DFT results

crystal; case; functional; remark; initial-state O 1s binding-energy shift (relative to its element's mean in the defect-free film) [eV]; initial-state O 1s binding-energy shift (relative to the same atom without the defect) [eV]
non-crystalline InGaZnO₄ formed by cooling at 270 kelvin per picosecond; "O atom (bonded to 3 In and 1 Zn; 2.60 Å from the defect) at an O vacancy holding one H (charge +1; as H on metal; the missing O was bonded to 1 In and 2 Zn; nearest metals Zn at 1.8 Å, In at 2.2 Å, Zn at 2.3 Å, In at 2.8 Å and Ga at 3.1 Å)"; r2SCAN; "not checked against measurements; a learned potential made the glass; includes a lasting rearrangement of the glass; without the cell's charged background, about 0.2 eV higher per unit of positive charge; with the core hole its sign may differ"; 0.39; 0.26